formula & symmetry & case & functional & remark & result \\
\hline
4H-Ge & P63/mmc & +2% biaxial strain in the (0001) plane & PET-OMAD-S (machine-learned potential) & - & elastic strain energy 7.549 meV/atom; average in-plane stress (tensile positive) 2.587 GPa \\
ordered PbZr$_{0.5}$Ti$_{0.5}$O$_3$ & P4mm & -3.6% biaxial strain in the (110) plane, other dimensions held & DFT (PBEsol) & - & elastic strain energy 34.24 meV/atom; average in-plane stress (tensile positive) -12.48 GPa \\
WS$_2$ & P6$_3$/mmc & +1.6% biaxial strain in the (0001) plane, other dimensions held & PBE+D3(BJ) & - & elastic strain energy 8.041 meV/atom; average in-plane stress (tensile positive) 4.619 GPa \\
Al$_3$Cu$_2$ & Immm & -0.8% uniaxial strain along [100] & EAM (force field) & - & elastic strain energy 0.616 meV/atom; longitudinal stress in uniaxial tension (+) or compression (−) -1.840 GPa \\
wurtzite ZnO & P6$_3$mc & +1% uniaxial strain along [0001] & DFT (PBE) & - & elastic strain energy 0.503 meV/atom; longitudinal stress in uniaxial tension (+) or compression (−) 1.439 GPa \\
PtSnSe$_4$ & - & 2D sheet, +3% biaxial strain in its plane & DFT (PBE) & - & elastic strain energy 18.07 meV/atom; average in-plane stress (tensile positive) 2.192 N/m \\
In$_2$SrSbP & P6$_3$mc & +0.5% uniaxial strain along [0001] & DFT (PBE) & - & elastic strain energy 0.146 meV/atom; longitudinal stress in uniaxial tension (+) or compression (−) 0.317 GPa \\
stannite SnCdCu$_2$S$_4$ & I-42m & +2.4% biaxial strain in the (001) plane, other dimensions held & DFT (PBEsol) & - & elastic strain energy 10.72 meV/atom; average in-plane stress (tensile positive) 3.481 GPa \\
ordered MnS$_{0.5}$Se$_{0.5}$ & P-6m2 & -2% uniaxial strain along [1-100] & SevenNet-l3i5 (machine-learned potential) & doubtful: it relaxed to a cell whose proportions differ from the given one's by over 8% & elastic strain energy 2.135 meV/atom; longitudinal stress in uniaxial tension (+) or compression (−) -1.855 GPa \\
monoclinic NbAlO$_4$ & C2/m & +1% uniaxial strain along [001], other dimensions held & CHGNet 0.3.0 (machine-learned potential) & - & elastic strain energy 1.041 meV/atom; longitudinal stress in uniaxial tension (+) or compression (−) 2.655 GPa \\
Cd$_2$CaAs$_2$ & P-3m1 & +3% biaxial strain in the (0001) plane & WC & - & elastic strain energy 15.92 meV/atom; average in-plane stress (tensile positive) 3.337 GPa \\
GeSiO4 & I-4 & +1% uniaxial strain along [001] & DFT (PBEsol) & - & elastic strain energy 0.200 meV/atom; longitudinal stress in uniaxial tension (+) or compression (−) 0.482 GPa \\
Ba4ScSbTa2O12 & P4/mmm, #123 & ε = +2% along [110], all other strain components zero & DFT (PBEsol) & doubtful & elastic strain energy 5.136 meV/atom \\
CuAu-ordered AgInSe2 & P-4m2 & +1.5% biaxial strain in the (110) plane & DFT (PBEsol) & - & elastic strain energy 1.274 meV/atom; average in-plane stress (tensile positive) 0.558 GPa \\
Ta$_2$NbTi$_2$C$_5$ & R3m & -1% uniaxial strain along [0001] & MACE-MPA-0 (machine-learned potential) & - & elastic strain energy 1.562 meV/atom; longitudinal stress in uniaxial tension (+) or compression (−) -4.622 GPa \\
NiV2O6 & - & sheet, +1% biaxial strain in its plane & SevenNet-l3i5 (machine-learned potential) & - & elastic strain energy 0.808 meV/atom; average in-plane stress (tensile positive) 0.749 N/m \\